[HSE06+D3(BJ)] monoclinic SnPt3S8 [C2/m]: computed E_g^dir = 1.844 eV
[OFR2] orthorhombic HfGe [Pnma]: E_form = -0.67 eV atom⁻¹